DFT results

When ZrNbTe8 (P4/mcc) is calculated with r²SCAN+rVV10, the theoretical density is 6.62 g/cm^3, the formation energy with respect to competing phases is 20 meV atom⁻¹, the cohesive energy E<sub>c</sub> is 3.79 eV/atom and the DOS at the Fermi level is 0.27 per eV per atom.